DFT results

crystal, space group, case, functional, remark, result
gaseous PCl2(NHMe)⁺, -, "doublet, cation of: dichloro(methylamino)phosphine", ωB97X-D3(BJ), -, distance from central P to ligand Cl 1.966 Å; R_P–N 1.624 Å; Cl–P–Cl angle 111 deg; smallest chlorine–phosphorus–nitrogen angle 107 deg; largest chlorine–phosphorus–nitrogen bond angle 109 deg
amorphous In-Zn-O with In:Zn = 1:3, -, "81 O atoms, undefected host, quenched structure no. 4", r²SCAN, such values missed their lab check; a learned potential made the glass, absolute oxygen-17 quadrupolar coupling C_Q averaged over all oxygen atoms 2.38 MHz; ⟨abs(C_Q)⟩ of ¹⁷O over the 6 sites with 3 metal–O bonds each 3.65 MHz; ⟨abs(C_Q)⟩ of ¹⁷O over the 71 sites with 4 metal–O bonds each 2.30 MHz; ⟨abs(C_Q)⟩ of ¹⁷O over the 4 sites with 5 metal–O bonds each 1.93 MHz
the transition state of the gas-phase reaction Hf(N(CH3)2)3Cp + SiH3NHSiH3 → Hf(N(SiH3)2)(N(CH3)2)2Cp + HN(CH3)2, -, singlet path; second reactant: a molecular model of an imide bridge; surface modeled: silicon nitride, ωB97X-D3(BJ), -, breaking Hf–N bond length 2.23 Å; Mayer bond order of the breaking Hf–N bond 0.64; breaking H–N bond length 1.20 Å; Mayer bond order of the breaking H–N bond 0.51; Hf-N distance (forming bond) 2.51 Å; forming-bond Hf-N Mayer BO 0.36
elementary step CCHCH(O)CHCHC* + * → CCHCHC(O)CHC* + H* on Ru(10-15), -, -, rev-vdW-DF2, this method missed its lab check, Ea from the adsorbed reactant 1.06 eV
"antipolar orthorhombic HfO2 (Pbca) with 3.12 cat.% La, 3.12 cat.% Sc and charge-compensating oxygen vacancies (1.56% of O sites)", -, "σ = 0, single SQS configuration, Hf30LaScO63", HSE06 on r²SCAN+rVV10 geometries, not checked against measurements, "highest occupied electronic level measured from that of the polar Pca2_1 structure, with energies lined up at the anions -0.08 eV; CBM position referenced to the CBM of the polar Pca21 phase, using anion alignment 0.13 eV"
adsorbed H2O on Al-terminated Al3Ta(110), -, -, detailed balance with unit sticking on r²SCAN+rVV10//rev-vdW-DF2, the same calculation in rev-vdW-DF2 missed its lab check on binding energies, lg(k_des/s⁻¹) at T = 200 °C 8.9; lg(k_des/s⁻¹) at T = 300 °C 10.0; lg(k_des/s⁻¹) at T = 400 °C 10.6
gas-phase ion-pair formation e⁻ + Hacnac → CH3C(O)CHC(CH3)NH⁻ + CH3⁺ + e⁻, -, parent molecule: 4-methylamino-3-penten-2-one, ωB97M-V//ωB97X-D3(BJ), not checked against measurements, 0 K thermochemical threshold energy 10.76 eV
"B/P co-doped amorphous silica (3 B and 2 P per 14 Si, Si28B6P4O75 supercell)", -, "one H2 molecule, at the bottleneck window of one cell, a ring made up of 4 Si, 1 B, 2 P and 7 O, centered 1.96 Å from the nearest atom of the guest-free glass, shortest contact r(H···O) = 2.35 Å", r²SCAN+rVV10, the glass is a bond-switching model, length of the activated jump 4.8 Å; maximum net displacement of a glass atom in the jump over the barrier 0.2 Å; activation energy for that single hop out of the shallower well (coarser computational settings) 0.42 eV; activation energy for that single hop out of the deeper well (coarser computational settings) 0.44 eV
TiB2, "P6/mmm, hexagonal", "O at a vacancy trap on the B sublattice, O adjacent to 1 B", r²SCAN, -, "O vibrational energy ħω (lowest of three modes, frozen host lattice) 43 meV; ħω_2 of O in the frozen host (ω1 ≤ ω2 ≤ ω3) 56 meV; energy of the highest of the three local vibrational modes of O in a frozen host lattice 93 meV"
gaseous iodomethane (CH3I), -, "C atom (bonded to 3 H and I), in the isolated-molecule limit", r²SCAN ΔSCF on r²SCAN+rVV10 geometries, -, "C 1s ionization potential (IP, relative to vacuum, aligned to one experimental line) 291.66 eV; C 1s BE shift from C with 4 bonded H neighbors in CH4 vapor 0.82 eV; initial-state C 1s chemical shift referenced to C bonded to 4 H atoms in the free CH4 molecule 1.86 eV; screening contribution to the C 1s binding energy shift with respect to C bound to 4 H atoms in gaseous CH4 -1.04 eV"
surface decomposition of CH3CHCH3* to CH3CCH3* + H* on the Si termination of TiSi2(111) in the C54 phase, -, -, harmonic transition-state theory on rev-vdW-DF2, this method missed its lab check on barriers, "log10 k_fwd (s⁻¹) at 200 °C 4.3; log10 k_fwd (s⁻¹) at 300 °C 5.8; log10 k_fwd (s⁻¹) at 400 °C 6.9; log10 of the site-normalized backward rate constant in s⁻¹ at unit coverages, 300 °C 10.3"
monoclinic β-Ga2O3 (C2/m) with 8.33% of the Ga atoms replaced by Ge (3.2×10²¹ cm⁻³), -, "dopants: neutral and periodic, site neighbors: 4 O, lattice: undoped r2SCAN, site symmetry: m, SOC: off", LAK on r²SCAN geometries, "the same calculation in HSE06 missed its lab check; another form is close in energy, and other methods may prefer it", optical effective mass of the conduction electrons 0.566 m₀; unscreened Drude plasma energy 2.78 eV
c-Si, -, "interstitial carbon atom (C_i), +1 charge state with 1 unpaired e⁻, excluding scattering by free carriers", PBEsol (partly with r²SCAN force constants) + T-matrix and Boltzmann transport, "the same calculation in r2SCAN missed its lab check on dopants that give free carriers; leaves out scattering by the defect's spin or reorientation; from a small supercell, whose images affect the defect strongly", n_defect for a 10% reduction in κL at 300 K 3.6e+18 cm⁻³; n_defect for a 50% reduction in κL at 300 K 7.4e+19 cm⁻³
zero-bias junction of FE Hf0.5Zr0.5O2(001) (Pca2_1) with Mo-terminated MoN(0001) on both sides, -, "thickness = 8 cation planes, ordered alloy configuration, misfit strain applied to the NiAs-type MoN electrodes, abrupt interfaces and a single domain assumed, polarization w.r.t. nonpolar cubic fluorite", RPBE on r²SCAN+rVV10 geometries, not checked against measurements; the electrode is strained by up to 8.1%, out-of-plane electric field E_film (negative if opposed to the polarization P) 4.1 MV/cm
Al2SiO5 (amorphous), -, "reaction Si-O + H2O → Si-OH + H-O of one molecule with one Si-O bond, one site chosen for a low-lying TS, bond length 1.61 Å, attacked Si neighbors: 4 O, leaving O neighbors: 1 Si + 1 Al, Si–O–Al angle: 122°", transition-state theory on r²SCAN+rVV10, "not checked against measurements; a learned potential made the glass; other bonds change too; includes the molecule's move from another atom, where it may react more easily; the attacked bond doesn't fully break; no tunnelling or back reaction", log10(A/s⁻¹) at 25 °C (ZPE term included in A) 14.8; log10(A/s⁻¹) at 400 °C (ZPE term included in A) 13.8; log10(A/s⁻¹) at 900 °C (ZPE term included in A) 13.6
amorphous SiO2 with 4.1 OH per nm², -, "reaction O-H* + RuCpEt(CO)2 → O-RuEt(CO)2* + CpH (RuCpEt(CO)2 = dicarbonyl(cyclopentadienyl)(ethyl)ruthenium), 1.45 nm² cell", r²SCAN+rVV10, one patch of a glass that a learned potential made; the reference surface relaxed to a lower form; the slab has a lower form, length of the new Ru-O bond in the product 2.01 Å
product complex of the gas-phase ligand exchange Pt(CH3)3Cp + AlH3 → PtH(CH3)2Cp + AlH2(CH3), -, in the singlet electronic state, ωB97X-D3(BJ), -, "entropy with respect to the infinitely separated reactants (298 K, 1 bar) -158.9 J/(mol K); platinum–aluminum interatomic distance for the additional bond joining the reactants 2.83 Å; Mayer bond order (MBO) of the additional Pt–Al bond linking the reactants 0.24; total Hirshfeld charge of the reactant 1 fragment 0.13 e"
VIr3, Pm-3m, r2SCAN structure, PBEsol + Boltzmann transport with a constant mean free path, not checked against measurements, transverse orbital magnetoresistance ratio averaged over three axes for field times mean free path of 100 T nm 0.69 %; transverse orbital magnetoresistance ratio averaged over three axes for field times mean free path of 1000 T nm 27 %; ordinary (orbital) longitudinal magnetoresistance averaged over three axes at a field–mean-free-path product of 100 T nm 0.16 %; ordinary (orbital) longitudinal magnetoresistance averaged over three axes at a field–mean-free-path product of 1000 T nm 3.2 %
amorphous In-Zn-O with In:Zn = 5:1, -, "O atom (neighbours Zn at 1.98 Å (which has 4 O), In at 2.11 Å (4 O), In at 2.19 Å (4 O), In at 2.31 Å (6 O); 2.42 Å from the defect) at an O vacancy (charge +1; the missing O was bonded to 3 In; nearest metals In at 2.0 Å, In at 2.0 Å, In at 2.3 Å, Zn at 3.4 Å and Zn at 3.5 Å)", HSE06 on r²SCAN geometries, not checked against measurements; a learned potential made the glass; it may ionize in a larger cell; this form is never the stable one in HSE06, isotropic component of the ¹⁷O hyperfine tensor -112 MHz; smallest-magnitude ¹⁷O A-tensor principal component -98.0 MHz; ¹⁷O hyperfine coupling Ayy (intermediate-magnitude principal value) -99.0 MHz; ¹⁷O hyperfine tensor eigenvalue of greatest magnitude -138 MHz
SiCl4 on fluorinated alpha-Al2O3(0001) with 15.3 bridge-bonded F per nm², -, "non-dissociative adsorption, θ = 0.73 nm⁻²", rev-vdW-DF2//r²SCAN+rVV10, not checked against measurements, adsorption energy (negative if bound) -0.28 eV
an adlayer of CN on Mo(110), -, 1.12 nm² cell, optB88-vdW//rev-vdW-DF2, -, "Ē_f per adsorbate (θ = 6.2 nm⁻², zero of energy: CH4(g), NH3(g), H2(g)) 0.74 eV; Ē_f per adsorbate (θ = 7.1 nm⁻², zero of energy: CH4(g), NH3(g), H2(g)) 0.80 eV"
bare Cu(111), -, "(cyclopentadienyl)tris(dimethylamido)hafnium adsorbed on a full inhibitor layer of pyrrole (bound by pyrrole → C4H4N* + ½ H2; 4.0 per nm²), 1.48 nm² cell, gas at 10 Pa", transition-state theory on optB88-vdW//r²SCAN+rVV10, not checked against measurements; with estimated vibrations, "log10 of the equilibrium site occupancy (fraction of sites) by the intact molecule at 250 °C, neglecting reactions -5.2"
polar orthorhombic (Pca21) Hf0.5Zr0.5O2 with Ca on 3.12% of the cation sites and compensating vacancies on 1.56% of the O sites, -, "(001) film, in-plane biaxial strain 0%, a single quasi-random Zr16Hf15CaO63 configuration, best (lowest) unconstrained path found for reversing P in 32 f.u.", HSE06 on r²SCAN+rVV10 geometries, not checked against measurements, energy barrier for polarization reversal 38.5 meV per formula unit
Al(N(CH3)2)2Cl adsorbed on the Al/Rh-terminated RhAl(110) surface, -, -, detailed balance with unit sticking on rev-vdW-DF2, this method missed its lab check on binding energies, lg(k_des/s⁻¹) at T = 200 °C -8.8; lg(k_des/s⁻¹) at T = 300 °C -3.9; lg(k_des/s⁻¹) at T = 400 °C -0.4
complex-formation step [Cu(H2O)4]⁺ + CN⁻ → [Cu(CN)(H2O)3] + H2O in aqueous medium, -, "ligand, in any protonation state: cyanide", PBE0-D3(BJ)/SMD//B3LYP-D4 with no outer waters, the same calculation in ωB97M-V/SMD missed its lab check; the method's mean absolute error on like measurements is 8.8 log units, log₁₀ K_bind (25 °C) 19.6
gaseous W(NH2)(OH)Cl4, -, -, ωB97X-D3(BJ), -, μ_tot 3.44 D
titanium at the Σ5 (310)[001] symmetric tilt grain boundary in fcc rhodium, -, area per solute atom of 0.91 nm², RPBE, only its sign in r2SCAN was checked against measurements, "ΔW_sep per solute atom (Rice-Wang), solute at the most stable site of either fracture surface, negative for embrittlement -0.16 eV"
C, Fd-3m, "W on C's site, in its lowest form at each charge", r²SCAN, -, "trap level Et − Ev (0/+) 0.72 eV; shift per unit pressure of the (+1/0) defect level measured from the valence band edge, ET − EV 1 meV/GPa; pressure coefficient of EC − ε(+1/0) 4 meV/GPa"
gas-phase dissociative ionization e⁻ + Ru(cod)(CO)3 → Ru(CO)3 + cod⁺ + 2 e⁻, -, "cod: 1,5-cyclooctadiene", r²SCAN-D4//ωB97X-D3(BJ), not checked against measurements, 0 K thermochemical threshold energy 10.76 eV
bare Pt(111), -, "one impact of a neutral 6.8 eV Xe atom, incident at 45° from the normal, on a line that passes 1.61 Å from Pt at the top and 1.20 Å from Pt at the top, slab at 0 K, depths below the host's highest atom, negative above it", r²SCAN molecular dynamics, "one trajectory, not a mean", projectile KE after 1.3 fs 6.86 eV; projectile KE after 24 fs 6.91 eV; projectile KE after 44.4 fs 6.92 eV; projectile KE after 64.8 fs 6.83 eV; projectile KE after 85.6 fs 6.16 eV; projectile KE after 103.6 fs 4.95 eV
gas-phase electron-impact dissociative ionization e + PtCl(CO) → PtCl⁺ + CO + 2e, -, -, ωB97M-V//ωB97X-D3(BJ), not checked against measurements, 0 K thermochemical threshold energy 12.00 eV
the reaction CH3CNCH3* → CH3NCCH2* + H* on Al-terminated RuAl(100), -, -, rev-vdW-DF2, not checked against measurements, reaction energy for separately adsorbed reactants and products 0.20 eV